Calculations on one Br atom on free-standing graphene with a divacancy whose 4 rim atoms are replaced by N and O in turn with r2SCAN+rVV10 (remark: r2SCAN+rVV10 missed the one such barrier measured; bonds of the sheet break open) yield an energy relative to the free atom (at the transition state for passing through) of 2.10 eV, an energy relative to ½ Br2 (at the transition state for passing through) of 3.26 eV and an energy relative to an adatom on the pristine sheet (at the transition state for passing through) of 2.84 eV.